Q: What does PBEsol on HSE06 geometries give for N on O's site next to Si on La's site in hexagonal La2O3 (P-3m1) (charge -1, spin 1/2, on the O site with 4 La at a mean 2.39 Å, about C1 symmetry, nucleus: La with 7 O at 2.32 to 2.74 Å, 6.71 Å from the atom with the most spin) (remark: this charge is never the stable one; the cell is far too small for this state; the isotropic part lacks core polarization)?
A: The ¹³⁹La isotropic hyperfine coupling constant is 24.3 MHz and the axial component T of the ¹³⁹La A-tensor (A∥ = a_iso + 2T) is -0.39 MHz.